formula, case, functional, remark, result
a-In–Ga–Zn–O with cation ratio In:Ga:Zn = 5:1:6, "Zn atom (bonded to 4 O; 3.31 Å from the defect) at interstitial H (charge -1; as H on metal; nearest metals Zn at 1.7 Å, Zn at 1.7 Å, Zn at 1.8 Å, In at 2.9 Å and Zn at 3.3 Å)", r2SCAN, such values missed their lab check; a learned potential made the glass; usually not the lowest form at this charge; includes a lasting rearrangement of the glass, C_Q(⁶⁷Zn) 18.3 MHz; ηQ 0.57
amorphous GaZnO_x (Ga/Zn = 1/5), "Zn atom (bonded to 4 O; 3.05 Å from the defect) at interstitial H (charge +1; as a hydroxyl; nearest metals Zn at 2.4 Å, Zn at 2.5 Å, Zn at 2.5 Å, Zn at 2.6 Å and Zn at 2.6 Å)", LAK on r2SCAN geometries, such values missed their lab check; a learned potential made the glass, C_Q(⁶⁷Zn) -18.5 MHz
a-In–Ga–Zn–O with cation ratio In:Ga:Zn = 1:3:6, "Zn atom (bonded to 5 O; 3.39 Å from the defect) at interstitial H (charge -1; as H on metal; nearest metals Ga at 1.6 Å, Ga at 2.3 Å, Zn at 2.6 Å, Zn at 3.1 Å and Zn at 3.3 Å)", HSE06 on r2SCAN geometries, "such values missed their lab check; a learned potential made the glass; usually not the lowest form at this charge; the sign means little, as η is near 1", C_Q(⁶⁷Zn) 14.0 MHz
amorphous InZnO_x (In/Zn = 1/2), "Zn atom (bonded to 4 O; 3.65 Å from the defect) at an O vacancy holding one H (charge +1; as H on metal; the missing O was bonded to 3 In and 1 Zn; nearest metals Zn at 2.1 Å, In at 2.1 Å, In at 2.6 Å, In at 3.1 Å and In at 3.2 Å)", LAK on r2SCAN geometries, such values missed their lab check; a learned potential made the glass, C_Q(⁶⁷Zn) 19.5 MHz